Rh9Cr2V (space group P4/mmm) by r2SCAN => V 3d orbital occupancy per atom 3.7, occupied V 3d band centre relative to EF -2.40 eV, Cr 3d orbital occupancy per atom 4.9, occupied Cr 3d band centre relative to EF -2.29 eV, Rh 4d orbital occupancy per atom 8.2, occupied Rh 4d band centre relative to EF -3.07 eV
EuPtIn4 (space group Cmcm) by r2SCAN => Eu 5d orbital occupancy per atom 1.8, occupied Eu 5d band centre relative to EF -2.79 eV, Eu 4f orbital occupancy per atom 6.8, occupied Eu 4f band centre relative to EF -0.42 eV, Pt 5d orbital occupancy per atom 9.0, occupied Pt 5d band centre relative to EF -3.54 eV
Sc4TiGa5 (space group P4/mmm) by r2SCAN => Sc 3d orbital occupancy per atom 1.9, occupied Sc 3d band centre relative to EF -2.06 eV, Ti 3d orbital occupancy per atom 3.0, occupied Ti 3d band centre relative to EF -1.69 eV, Ga 4s orbital occupancy per atom 1.2, occupied Ga 4s band centre relative to EF -6.91 eV
La2Sn3 (space group P-1) by r2SCAN => La 5d orbital occupancy per atom 2.2, occupied La 5d band centre relative to EF -2.04 eV, La 4f orbital occupancy per atom 0.1, occupied La 4f band centre relative to EF -1.28 eV, Sn 5s orbital occupancy per atom 1.4, occupied Sn 5s band centre relative to EF -7.18 eV
ordered In0.6Ga0.4 (space group C2/c) by r2SCAN => In 5s orbital occupancy per atom 1.2, occupied In 5s band centre relative to EF -4.70 eV, In 5p orbital occupancy per atom 1.6, occupied In 5p band centre relative to EF -3.58 eV, Ga 4s orbital occupancy per atom 1.2, occupied Ga 4s band centre relative to EF -5.92 eV
YbBa2SeO6 (space group Fm-3m) by r2SCAN => Se 4p orbital occupancy per atom 1.7, occupied Se 4p band centre relative to the VBM -7.11 eV, O 2p orbital occupancy per atom 4.9, occupied O 2p band centre relative to the VBM -3.49 eV
YMgPd4Ga2 (space group R-3m) by r2SCAN => Y 4d orbital occupancy per atom 1.9, occupied Y 4d band centre relative to EF -2.77 eV, Pd 4d orbital occupancy per atom 9.4, occupied Pd 4d band centre relative to EF -3.44 eV, Ga 4s orbital occupancy per atom 1.2, occupied Ga 4s band centre relative to EF -6.95 eV
alpha-Pt3Nb by r2SCAN => Nb 4d orbital occupancy per atom 4.1, occupied Nb 4d band centre relative to EF -3.47 eV, Pt 5d orbital occupancy per atom 8.9, occupied Pt 5d band centre relative to EF -3.80 eV
Hf2Zn2BaO7 (space group I4/mmm) by r2SCAN => O 2p orbital occupancy per atom 5.1, occupied O 2p band centre relative to the VBM -2.33 eV
Bi2YO4Cl (space group P4/mmm) by r2SCAN => Y 4d orbital occupancy per atom 1.1, occupied Y 4d band centre relative to the VBM -2.85 eV, Bi 6s orbital occupancy per atom 1.7, occupied Bi 6s band centre relative to the VBM -8.15 eV, Bi 6p orbital occupancy per atom 1.4, occupied Bi 6p band centre relative to the VBM -3.37 eV
RhNi2Co5 (space group Pmmn) by r2SCAN => Co 3d orbital occupancy per atom 7.7, occupied Co 3d band centre relative to EF -2.78 eV, Ni 3d orbital occupancy per atom 8.8, occupied Ni 3d band centre relative to EF -2.33 eV, Rh 4d orbital occupancy per atom 8.4, occupied Rh 4d band centre relative to EF -3.35 eV
Au2Y6S (space group P2_1/c) by r2SCAN => Y 4d orbital occupancy per atom 2.0, occupied Y 4d band centre relative to EF -1.72 eV, Au 5d orbital occupancy per atom 9.5, occupied Au 5d band centre relative to EF -5.12 eV, S 3p orbital occupancy per atom 4.6, occupied S 3p band centre relative to EF -5.06 eV